{"compound": "NaSi6", "space_group": "Cmcm", "method": "r2SCAN meta-GGA", "mean Bader charge (Na) [e]": 0.84, "mean Bader charge (Si) [e]": -0.14}
{"compound": "Rb7DyFe6O2(PO4)8", "space_group": "P-1", "method": "r2SCAN+U", "mean Bader charge (Rb) [e]": 0.90, "mean Bader charge (Dy) [e]": 2.33, "mean Bader charge (Fe) [e]": 1.97, "mean Bader charge (P) [e]": 3.88, "mean Bader charge (O) [e]": -1.51}
{"compound": "Rh5TiMg2B2", "space_group": "P4/mbm, no. 127", "method": "r2SCAN meta-GGA", "mean Bader charge (Mg) [e]": 1.63, "mean Bader charge (Ti) [e]": 1.46, "mean Bader charge (Rh) [e]": -0.92, "mean Bader charge (B) [e]": -0.05}
{"compound": "TlRbCO3", "space_group": "C2/m, no. 12", "method": "r2SCAN meta-GGA", "mean Bader charge (Rb) [e]": 0.89, "mean Bader charge (Tl) [e]": 0.71, "mean Bader charge (C) [e]": 2.31, "mean Bader charge (O) [e]": -1.30}
{"compound": "IrMgF6", "space_group": "P312, no. 149", "method": "r2SCAN meta-GGA", "mean Bader charge (Mg) [e]": 1.81, "mean Bader charge (Ir) [e]": 2.21, "mean Bader charge (F) [e]": -0.67}
{"compound": "PtNiY2", "space_group": "Amm2, no. 38", "method": "r2SCAN meta-GGA", "mean Bader charge (Y) [e]": 1.63, "mean Bader charge (Ni) [e]": -1.27, "mean Bader charge (Pt) [e]": -1.99}
{"compound": "PaPb2K3O6", "space_group": "P-3m1, no. 164", "method": "r2SCAN meta-GGA", "mean Bader charge (K) [e]": 0.84, "mean Bader charge (Pb) [e]": 1.12, "mean Bader charge (Pa) [e]": 2.93, "mean Bader charge (O) [e]": -1.28}
{"compound": "SnIr3Mg2", "space_group": "R-3m, no. 166", "method": "r2SCAN meta-GGA", "mean Bader charge (Mg) [e]": 1.64, "mean Bader charge (Ir) [e]": -1.27, "mean Bader charge (Sn) [e]": 0.53}
{"compound": "MnMg13", "space_group": "C2/m, no. 12", "method": "r2SCAN meta-GGA", "mean Bader charge (Mn) [e]": -6.83}
{"compound": "Zn2Pt", "space_group": "Cmcm, no. 63", "method": "r2SCAN meta-GGA", "mean Bader charge (Pt) [e]": -0.93, "mean Bader charge (Zn) [e]": 0.46}
{"compound": "alpha-GaLiO2", "space_group": "R-3m, no. 166", "method": "r2SCAN meta-GGA", "mean Bader charge (Li) [e]": 0.90, "mean Bader charge (Ga) [e]": 1.96, "mean Bader charge (O) [e]": -1.43}
{"compound": "C11H12N4O", "space_group": "C2/c, no. 15", "method": "r2SCAN+rVV10", "mean Bader charge (C) [e]": 0.37, "mean Bader charge (H) [e]": 0.21, "mean Bader charge (O) [e]": -1.31, "mean Bader charge (N) [e]": -1.33}